compound	space group	theory	remark	result
Sn$_2$BiTaO$_6$	Pmm2	r²SCAN	doubtful	hole effective mass (harmonic mean over directions) 2.813 m0
Ge$_3$As$_4$	P6$_3$/m	PBE	doubtful: it includes the strain energy of another functional's geometry	enthalpy of formation 0.19 eV per atom
RbBaInP$_2$	P$\bar{4}$m2	PET-MAD-S 1.6 (machine-learned potential)	without LO-TO splitting	maximum zone-center phonon frequency (no LO-TO splitting) 262 cm-1
AgNa$_3$O$_2$	R$\bar{3}$m	AM05	-	minimum optical phonon frequency ω$_{min}$ at the Γ point (imaginary modes negative) -48.03 cm-1